{"formula": "CoFe intermetallic", "sg": "Cmmm", "case": "(010)-oriented surface, 16.0 Å slab", "xc": "RPBE", "total magnetic moment per atom [μB/atom]": 2.22}
{"formula": "PbCdSSe", "sg": "R3m", "case": "neutral O interstitial, 28-atom cell, from the pure elements", "xc": "DFT (PBEsol)", "remark": "doubtful: it includes the strain energy of another functional's geometry", "formation energy [eV]": -0.70}
{"formula": "iron nickel iodide (FeNiI4)", "sg": "P21/m", "xc": "rVV10", "largest local magnetic moment (spin contribution) [μ_B]": 3.416}
{"formula": "ordered Na0.5Li0.5TaO3", "sg": "R3", "case": "neutral V_Na, supercell size: 40 atoms", "xc": "DFT (PBEsol)", "total spin moment ms of the cell [μ_B]": 0.999, "largest local magnetic moment (spin contribution) [μ_B]": 0.056}
{"formula": "AlTaO4", "sg": "Pbcn", "case": "(010) surface, 5.6 Å film", "xc": "DFT (PBEsol)", "CBM depth below vacuum [eV]": 3.07}
{"formula": "Cd2Hg3Se2Te3", "sg": "Cm", "case": "(010) surface, 4.6 Å film", "xc": "DFT (PBE)", "CBM depth below vacuum [eV]": 3.87}
{"formula": "SrZn13 intermetallic", "sg": "Fm-3c", "case": "neutral V_Zn (12-fold site), 28-site supercell, μ_Sr at the Sr-rich limit", "xc": "PET-OMat-S (machine-learned potential)", "formation energy [eV]": -0.22}
{"formula": "Cu (copper)", "sg": "Fm-3m", "case": "(110)-oriented surface, 19.3 Å slab", "xc": "MEAM (force field)", "E_surf [J m-2]": 1.41, "lab value": "Cu (Fm-3m): mean surface energy 1.78 J/m²"}
{"formula": "ordered Ga0.5Al0.5Sb (11-20) surface", "sg": "R3m", "case": "8.6 Å slab", "xc": "HSE06@PBE", "calculated E_gap [eV]": 1.14}
{"formula": "ordered Cd0.25Mg0.5Zn0.25S0.75Se0.25", "sg": "Cm", "xc": "WC", "calculated E_gap [eV]": 2.09}
{"formula": "ordered Ge0.75Si0.25 (11-20) surface", "sg": "P3m1", "case": "11.9 Å thick hydrogen-passivated film", "xc": "DFT (PBEsol)", "surface energy referenced to the bulk and molecular H2 [J m-2]": 0.320}
{"formula": "InSbSeTe2", "sg": "R3m", "case": "2D sheet, number of layers: 3", "xc": "r²SCAN+D3(BJ)", "energy of cleavage [J m-2]": 0.38}
{"formula": "Sn3TeSe5", "case": "2D sheet", "xc": "DFT (PBEsol)", "remark": "doubtful: it includes the strain energy of another functional's geometry", "mixing enthalpy ΔH_mix with respect to SnTe2 and SnSe2 in the same 2D structure [meV/atom]": 6.995}
{"formula": "SrPbCl4", "sg": "R-3m", "xc": "PET-OMAD-S (machine-learned potential)", "volume [Å³ per atom]": 27.6}
{"formula": "TiSi3O8", "sg": "Immm", "case": "N_O (site 2 of 3), substitution level 1/24", "xc": "DFT (PBEsol)", "calculated largest gap near EF [eV]": 0.727, "calculated E_gap (HOMO-LUMO) [eV]": 0.711}
{"formula": "FeB", "case": "(010) film, about 7 Å thick, with Mn for the outermost Fe", "xc": "r2SCAN meta-GGA", "remark": "doubtful", "electron work function [eV]": 4.63}